With vdW-DF3-opt2, we obtain for orthorhombic V2O5 in #59 a calculated largest eigenvalue gap in the neighborhood of the Fermi level of 1.696 eV and a calculated ε(lowest unoccupied) − ε(highest occupied) of 1.696 eV. Experiment gives it a band gap of 2.24 eV (single crystal, semiconducting state).
Calculations on tetragonal In2S3 in #141 with mTASK yield a calculated largest eigenvalue gap in the neighborhood of the Fermi level of 2.297 eV and a calculated ε(lowest unoccupied) − ε(highest occupied) of 2.297 eV. When In2S3 (I41/amd) is measured, the band gap is 2.1 eV.
With HSE06 hybrid DFT, we obtain for Pb on the Ga site (PbGa) in rhombohedral LaGaO3 (sublattice concentration 1/8) a calculated largest eigenvalue gap in the neighborhood of the Fermi level of 2.526 eV, a calculated ε(lowest unoccupied) − ε(highest occupied) of 0.972 eV, a total magnetic moment per cell of 1 Bohr magnetons and a maximum site-projected spin moment of 0.316 Bohr magnetons. In experiments on undoped LaGaO3 (orthorhombic perovskite, Pnma), the band gap is 4.4 eV.
With DSH, we obtain for triclinic KCu2BiCl6 in #2 a calculated largest eigenvalue gap in the neighborhood of the Fermi level of 5.316 eV and a calculated ε(lowest unoccupied) − ε(highest occupied) of 5.316 eV.